{"formula": "reactant complex of the gas-phase ligand exchange SiH3N(CH3)2 + Al(C2H5)3 → SiH2(CH2CH3)(N(CH3)2) + AlH(C2H5)2", "case": "singlet", "xc": "r2SCAN-D4//ωB97X-D3(BJ)", "remark": "not checked against measurements", "H − H(separated reactants) at 298 K [kJ mol⁻¹]": -89.3}
{"formula": "the product complex of the gas-phase reaction Al(CH3)3 + Si(OH)(OSiH3)3 → Al(CH3)2(OH) + Si(CH3)(OSiH3)3", "case": "singlet; second reactant: a molecular model of a lone silanol; surface modeled: silica", "xc": "ωB97M-V//ωB97X-D3(BJ)", "remark": "not checked against measurements", "H − H(separated reactants) at 298 K [kJ mol⁻¹]": -123.1}
{"formula": "MoI4···SiH3 pre-reaction complex for gas-phase abstraction leading to MoI3 + SiH3I", "case": "quartet", "xc": "ωB97M-V//ωB97X-D3(BJ)", "remark": "not checked against measurements", "H − H(separated reactants) at 298 K [kJ mol⁻¹]": -83.9}
{"formula": "initial complex of Al(CH3)2Cl with AlI3 on the gas-phase ligand-exchange pathway to Al(CH3)ClI + Al(CH3)I2", "case": "singlet", "xc": "r2SCAN-D4//ωB97X-D3(BJ)", "remark": "not checked against measurements", "H − H(separated reactants) at 298 K [kJ mol⁻¹]": -114.4}
{"formula": "an intermediate of the gas-phase ligand exchange Ni(CH2CHCH2)Cp + AlH(CH3)2 → NiHCp + Al(CH2CHCH2)(CH3)2", "case": "singlet, with both the old and the new bonds", "xc": "ωB97M-V//ωB97X-D3(BJ)", "remark": "not checked against measurements", "H − H(separated reactants) at 298 K [kJ mol⁻¹]": -81.3}
{"formula": "gas-phase RhF6 + CH3 abstraction product complex before separation into RhF5 and CH3F", "case": "triplet", "xc": "r2SCAN-D4//ωB97X-D3(BJ)", "remark": "not checked against measurements", "H − H(separated reactants) at 298 K [kJ mol⁻¹]": -279.1}
{"formula": "an intermediate of the gas-phase ligand exchange RuCl4 + BH3 → RuHCl3 + BH2Cl", "case": "singlet, with both the old and the new bonds", "xc": "r2SCAN-D4//ωB97X-D3(BJ)", "remark": "not checked against measurements; a ground state's spin is unsure", "H − H(separated reactants) at 298 K [kJ mol⁻¹]": -106.1}
{"formula": "intermediate of the gas-phase ligand exchange Ir(acac)(CO)2 + SiH2I2 → IrI(CO)2 + SiH2IOC(CH3)(CHC(CH3)(O))", "case": "singlet, with both the old and the new bonds; acac: acetylacetonate", "xc": "ωB97M-V//ωB97X-D3(BJ)", "remark": "not checked against measurements", "H − H(separated reactants) at 298 K [kJ mol⁻¹]": 60.3}
{"formula": "intermediate complex in the gas-phase conversion of Pt(CH2CHCH2)2 and Si2H6 into Pt(CH2CHCH2)(SiH3) and SiH3CH2CHCH2", "case": "singlet, whose only reacting bonds are the old Pt-C and the new Pt-Si", "xc": "PBE0-D3(BJ)//ωB97X-D3(BJ)", "remark": "not checked against measurements", "H − H(separated reactants) at 298 K [kJ mol⁻¹]": -72.5}
{"formula": "prereaction complex for gas-phase formation of Rh(NH2)2Cl(CO)2 from RhCl(CO)2 and N2H4 by oxidative addition (OA)", "case": "singlet", "xc": "PBE0-D3(BJ)//ωB97X-D3(BJ)", "remark": "not checked against measurements", "H − H(separated reactants) at 298 K [kJ mol⁻¹]": -157.4}
{"formula": "reactant complex of the gas-phase abstraction Pt(CH3)2(cod) + H → Pt(CH2)(CH3)(cod) + H2", "case": "doublet; cod: 1,5-cyclooctadiene", "xc": "PW6B95-D3(BJ)//ωB97X-D3(BJ)", "remark": "not checked against measurements", "H − H(separated reactants) at 298 K [kJ mol⁻¹]": -87.2}
{"formula": "product complex of the gas-phase ligand exchange Ru(C2H5)Cp(CO)2 + AlH(CH3)2 → RuHCp(CO)2 + Al(C2H5)(CH3)2", "case": "singlet", "xc": "PW6B95-D3(BJ)//ωB97X-D3(BJ)", "remark": "not checked against measurements", "H − H(separated reactants) at 298 K [kJ mol⁻¹]": -110.0}
{"formula": "product complex of the gas-phase protolysis Rh(MeCp)(chd) + HCl → Rh(chd)Cl + MeCpH", "case": "singlet; MeCpH: 1-methylcyclopentadiene, chd: 1,3-cyclohexadiene", "xc": "PBE0-D3(BJ)//ωB97X-D3(BJ)", "remark": "not checked against measurements", "H − H(separated reactants) at 298 K [kJ mol⁻¹]": -15.3}
{"formula": "intermediate of the gas-phase ligand exchange Co(tmeda)Cl2 + BH3 → CoH(tmeda)Cl + BH2Cl", "case": "quartet, with both the old and the new bonds; tmeda: tetramethylethylenediamine", "xc": "ωB97M-V//ωB97X-D3(BJ)", "remark": "not checked against measurements", "H − H(separated reactants) at 298 K [kJ mol⁻¹]": -72.2}
{"formula": "initial complex of Si(OCH3)4 with AlH3 on the gas-phase ligand-exchange pathway to SiH(OCH3)3 + AlH2(CH3O)", "case": "singlet", "xc": "PBE0-D3(BJ)//ωB97X-D3(BJ)", "remark": "not checked against measurements", "H − H(separated reactants) at 298 K [kJ mol⁻¹]": -94.1}
{"formula": "intermediate of the gas-phase oxygen transfer CoCp(CO) + N2O → CoOCp(CO) + N2", "case": "triplet, with both the old and the new bonds", "xc": "PW6B95-D3(BJ)//ωB97X-D3(BJ)", "remark": "not checked against measurements", "H − H(separated reactants) at 298 K [kJ mol⁻¹]": 55.1}
{"formula": "the product complex of the gas-phase reaction Si(CH3)3(NHSi(CH3)3) + Si(OH)(OSiH3)3 → Si(CH3)3(OSi(OSiH3)3) + Si(CH3)3(NH2)", "case": "singlet; second reactant: a molecular model of a lone silanol; surface modeled: silica", "xc": "PBE0-D3(BJ)//ωB97X-D3(BJ)", "remark": "not checked against measurements", "H − H(separated reactants) at 298 K [kJ mol⁻¹]": -90.5}
{"formula": "reactant complex of the gas-phase abstraction Cu(iPr-amd) + Cl → Cu(CH3CH(CH3)NC(CH3)NC(CH3)CH3) + HCl", "case": "doublet; iPr-amd: N,N'-diisopropylacetamidinate", "xc": "r2SCAN-D4//ωB97X-D3(BJ)", "remark": "not checked against measurements", "H − H(separated reactants) at 298 K [kJ mol⁻¹]": -379.7}
{"formula": "intermediate species in the vapor-phase oxidative addition RhCl(PF3) + SiH2Cl2 → RhH(SiHCl2)Cl(PF3)", "case": "triplet, with both the old and the new bonds", "xc": "PW6B95-D3(BJ)//ωB97X-D3(BJ)", "remark": "not checked against measurements", "H − H(separated reactants) at 298 K [kJ mol⁻¹]": -56.0}
{"formula": "reactant complex of the gas-phase reaction Hf(N(CH3)2)3Cp + Si(NH2)4 → Hf(NHSi(NH2)3)(N(CH3)2)3 + CpH", "case": "singlet; second reactant: a molecular model of an amino group; surface modeled: silicon nitride", "xc": "PW6B95-D3(BJ)//ωB97X-D3(BJ)", "remark": "not checked against measurements", "H − H(separated reactants) at 298 K [kJ mol⁻¹]": -30.1}
{"formula": "product complex of the gas-phase oxygen transfer RhCl(PF3) + N2O → RhOCl(PF3) + N2", "case": "triplet", "xc": "r2SCAN-D4//ωB97X-D3(BJ)", "remark": "not checked against measurements", "H − H(separated reactants) at 298 K [kJ mol⁻¹]": -212.2}
{"formula": "an intermediate of the gas-phase oxidative addition RhCl(CO)2 + SiH4 → RhH(SiH3)Cl(CO)2", "case": "singlet, with both the old and the new bonds", "xc": "r2SCAN-D4//ωB97X-D3(BJ)", "remark": "not checked against measurements", "H − H(separated reactants) at 298 K [kJ mol⁻¹]": -75.6}
{"formula": "product complex of the gas-phase protolysis Ru(dmpd)2 + HCl → Ru(dmpd)Cl + Hdmpd", "case": "singlet; Hdmpd: 2,4-dimethyl-1,3-pentadiene, dmpd: 2,4-dimethylpentadienyl", "xc": "ωB97M-V//ωB97X-D3(BJ)", "remark": "not checked against measurements", "H − H(separated reactants) at 298 K [kJ mol⁻¹]": -59.8}
{"formula": "the reactant complex of the gas-phase ligand exchange Ru(dmpd)2 + Al(CH3)3 → Ru(dmpd)(CH3) + Al(dmpd)(CH3)2", "case": "singlet; dmpd: 2,4-dimethylpentadienyl", "xc": "PBE0-D3(BJ)//ωB97X-D3(BJ)", "remark": "not checked against measurements", "H − H(separated reactants) at 298 K [kJ mol⁻¹]": -32.6}
{"formula": "reactant complex of the gas-phase reaction HfCp2Cl2 + SiH(NH2)3 → HfHCp2Cl + SiCl(NH2)3", "case": "singlet; second reactant: a molecular model of a hydride on nitride; surface modeled: silicon nitride", "xc": "ωB97M-V//ωB97X-D3(BJ)", "remark": "not checked against measurements", "H − H(separated reactants) at 298 K [kJ mol⁻¹]": -27.8}
{"formula": "the reactant complex of the gas-phase ligand exchange SiH(CH3)3 + BH3 → SiH2(CH3)2 + BH2CH3", "case": "singlet", "xc": "PBE0-D3(BJ)//ωB97X-D3(BJ)", "remark": "not checked against measurements", "H − H(separated reactants) at 298 K [kJ mol⁻¹]": -79.2}
{"formula": "post-reaction complex of the ligand exchange WOF4 + AlH(CH3)2 → WH(O)F3 + Al(CH3)2F in the gas phase", "case": "singlet", "xc": "PBE0-D3(BJ)//ωB97X-D3(BJ) (ωB97X-V for some structures)", "remark": "not checked against measurements", "H − H(separated reactants) at 298 K [kJ mol⁻¹]": -165.4}
{"formula": "intermediate species in the vapor-phase ligand exchange of BBr3 with BH3 producing BHBr2 and BH2Br", "case": "singlet, with both the old and the new bonds", "xc": "r2SCAN-D4//ωB97X-D3(BJ)", "remark": "not checked against measurements", "H − H(separated reactants) at 298 K [kJ mol⁻¹]": -60.5}
{"formula": "NbF5···SiH3 pre-reaction complex for gas-phase abstraction leading to NbF4 + SiH3F", "case": "doublet", "xc": "PW6B95-D3(BJ)//ωB97X-D3(BJ)", "remark": "not checked against measurements", "H − H(separated reactants) at 298 K [kJ mol⁻¹]": -21.9}
{"formula": "pre-reaction complex for the gas-phase reaction Ru(C6H6) + C6H5OH → RuH(OC6H5)(C6H6)", "case": "triplet; second reactant: a molecular model of a phenolic hydroxyl; surface modeled: an oxidised carbon mask, or a resist", "xc": "ωB97M-V//ωB97X-D3(BJ) (ωB97X-V for some structures)", "remark": "not checked against measurements", "H − H(separated reactants) at 298 K [kJ mol⁻¹]": -104.3}
{"formula": "prereaction complex for gas-phase formation of MoH(SiH3)I4 from MoI4 and SiH4 by oxidative addition (OA)", "case": "triplet", "xc": "r2SCAN-D4//ωB97X-D3(BJ)", "remark": "not checked against measurements", "H − H(separated reactants) at 298 K [kJ mol⁻¹]": -0.9}
{"formula": "post-reaction complex of the ligand exchange Co(CH2CHCH2)(CO)3 + BH3 → CoH(CO)3 + BH2CH2CHCH2 in the gas phase", "case": "singlet", "xc": "PBE0-D3(BJ)//ωB97X-D3(BJ)", "remark": "not checked against measurements", "H − H(separated reactants) at 298 K [kJ mol⁻¹]": -73.0}